We ran ωB97M-V//ωB97X-D3(BJ) on dissociative ionization of gaseous SrS by electron impact to form Sr⁺ + S + 2 e⁻ (remark: not checked against measurements) and found that its thermochemical threshold at 0 K is 9.13 eV.

We ran ωB97M-V//ωB97X-D3(BJ) on the gas-phase dissociative ionization e⁻ + AlH(OH2) → Al(OH2)⁺ + H + 2 e⁻ (remark: not checked against measurements; a structure keeps a stray imaginary mode) and found that its thermochemical threshold at 0 K is 7.99 eV.

When the gas-phase dissociative electron attachment e⁻ + Hf(MeCp)2Me → Hf(MeCp)2⁻ + CH3 is calculated with B2GP-PLYP-D3(BJ)//ωB97X-D3(BJ) (remark: not checked against measurements), the thermochemical threshold at 0 K is 3.07 eV.

When dissociative electron attachment to gas-phase InClBr<sub>2</sub> yielding Cl⁻ and InBr<sub>2</sub> is calculated with r²SCAN-D4//ωB97X-D3(BJ) (remark: not checked against measurements), the thermochemical threshold at 0 K is 0.00 eV.

We ran B2GP-PLYP-D3(BJ)//ωB97X-D3(BJ) on the gas-phase ion-pair formation e⁻ + Si(vinyl)Cl → Si(vinyl)⁺ + Cl⁻ + e⁻ (remark: not checked against measurements) and found that its thermochemical threshold at 0 K is 7.73 eV.

We ran r²SCAN-D4//ωB97X-D3(BJ) on S-atom loss on electron ionization of gaseous RhS<sub>2</sub> (products: RhS⁺ + S + 2 e⁻) (remark: not checked against measurements; a ground state's spin is unsure; a species has a lower, rearranged form) and found that its thermochemical threshold at 0 K is 11.96 eV.

We ran ωB97M-V//ωB97X-D3(BJ) on gas-phase negative ion formation via e⁻ + CaH<sub>2</sub> → CaH⁻ + H (remark: not checked against measurements) and found that its thermochemical threshold at 0 K is 1.84 eV.

We ran ωB97M-V//ωB97X-D3(BJ) on gas-phase dissociative attachment (e + Mo(CO)₂(NH₃) → CO + Mo(CO)(NH₃)⁻) (remark: not checked against measurements; a ground state's spin is unsure; spin-contaminated) and found that its thermochemical threshold at 0 K is 1.14 eV.

When the electron-induced breakup of a free As(CF<sub>3</sub>) molecule into atomic arsenic, the CF<sub>3</sub>⁺ cation and 2 outgoing electrons is calculated with B2GP-PLYP-D3(BJ)//ωB97X-D3(BJ) (remark: not checked against measurements), the thermochemical threshold at 0 K is 11.33 eV.

We ran PBE0-D3(BJ)//ωB97X-D3(BJ) on the gas-phase dissociative ionization e⁻ + SnH3Et → SnH3⁺ + C2H5 + 2 e⁻ (remark: not checked against measurements) and found that its thermochemical threshold at 0 K is 10.26 eV.

When the gas-phase ion-pair formation e⁻ + AlMe2(OMe) → AlMe2⁺ + OCH3⁻ + e⁻ is calculated with B2GP-PLYP-D3(BJ)//ωB97X-D3(BJ) (remark: not checked against measurements), the thermochemical threshold at 0 K is 9.61 eV.

We ran r²SCAN-D4//ωB97X-D3(BJ) on the gas-phase dissociative ionization e⁻ + InMe2(OH2) → InMe(OH2) + CH3⁺ + 2 e⁻ (remark: not checked against measurements) and found that its thermochemical threshold at 0 K is 11.28 eV.

When the gas-phase dissociative ionization e⁻ + SiCpF → SiCp + F⁺ + 2 e⁻ is calculated with r²SCAN-D4//ωB97X-D3(BJ) (remark: not checked against measurements), the thermochemical threshold at 0 K is 23.71 eV.

When the gas-phase dissociative ionization e⁻ + Hf(CH2tBu)Cl3 → HfCl3 + CH2tBu⁺ (rearranged) + 2 e⁻ is calculated with ωB97M-V//ωB97X-D3(BJ) (remark: not checked against measurements), the thermochemical threshold at 0 K is 9.68 eV.

When the gas-phase electron-impact dissociative ionization FeBr<sub>2</sub>(CO)<sub>2</sub> + e⁻ → Br⁺ + FeBr(CO)<sub>2</sub> + 2e⁻ is calculated with B2GP-PLYP-D3(BJ)//ωB97X-D3(BJ) (remark: not checked against measurements; a ground state's spin is unsure; spin-contaminated), the thermochemical threshold at 0 K is 14.42 eV.

We ran PBE0-D3(BJ)//ωB97X-D3(BJ) on the gas-phase dissociative electron attachment e⁻ + InMe(OH) → In(OH) + CH3⁻ (remark: not checked against measurements) and found that its thermochemical threshold at 0 K is 0.76 eV.

When the gas-phase dissociative ionization e⁻ + ZrCl2(NH2)2 → ZrCl2(NH2)⁺ + NH2 + 2 e⁻ is calculated with PBE0-D3(BJ)//ωB97X-D3(BJ) (remark: not checked against measurements), the thermochemical threshold at 0 K is 11.23 eV.

We ran CCSD(T)//ωB97X-D3(BJ) on ion-pair production in the gas phase (e + S(NH<sub>2</sub>)<sub>2</sub> → H<sub>2</sub>NS⁺ + NH<sub>2</sub>⁻ + e) (remark: not checked against measurements) and found that its thermochemical threshold at 0 K is 10.39 eV.

We ran CCSD(T)//ωB97X-D3(BJ) on gas-phase negative ion formation via e⁻ + SFCl → SF⁻ + Cl (remark: not checked against measurements) and found that its thermochemical threshold at 0 K is 0.50 eV.

When the TaCl<sub>5</sub>⁺ + NH<sub>3</sub> + 2e⁻ channel in electron ionization of gas-phase TaCl<sub>5</sub>(NH<sub>3</sub>) is calculated with r²SCAN-D4//ωB97X-D3(BJ) (remark: not checked against measurements), the thermochemical threshold at 0 K is 11.24 eV.

When the gas-phase dissociative ionization e⁻ + Zr(allyl)Cl3 → ZrCl3⁺ + allyl + 2 e⁻ is calculated with B2GP-PLYP-D3(BJ)//ωB97X-D3(BJ) (remark: not checked against measurements), the thermochemical threshold at 0 K is 10.68 eV.

We ran r²SCAN-D4//ωB97X-D3(BJ) on the gas-phase electron-impact dissociative ionization FeOBr<sub>2</sub> + e⁻ → Br⁺ + FeOBr + 2e⁻ (remark: not checked against measurements; the double hybrid and the other functionals disagree) and found that its thermochemical threshold at 0 K is 14.20 eV.

We ran B2GP-PLYP-D3(BJ)//ωB97X-D3(BJ) on dissociative electron attachment to gas-phase OsF<sub>5</sub> yielding F⁻ and OsF<sub>4</sub> (remark: not checked against measurements; a ground state's spin is unsure) and found that its thermochemical threshold at 0 K is -0.22 eV.

We ran B2GP-PLYP-D3(BJ)//ωB97X-D3(BJ) on the gas-phase dissociative electron attachment e⁻ + SeHCl → SeH⁻ + Cl (remark: not checked against measurements) and found that its thermochemical threshold at 0 K is 0.35 eV.